With r²SCAN+rVV10, we obtain for a NbGa3(112)/hexagonal GaN(11-20) stack (remark: this method failed a lab check: work of separation) a work of separation W_sep of 2.14 J/m².